{"compound": "clean Si(100)-p(2×2) with buckled dimers", "system": "one impact of a neutral 25 eV He atom, incident along the normal, on a line that passes 1.79 Å from Si at the top and 0.84 Å from Si 1.4 Å below the top, slab at 0 K", "method": "r2SCAN+rVV10 on r2SCAN geometries", "remark": "not checked against measurements; a longer run might end differently; one trajectory, not a mean", "lasting energy change (of the relaxed slab holding the He and whatever left it, at rest, over the untouched slab and the free projectile) [eV]": 2.30}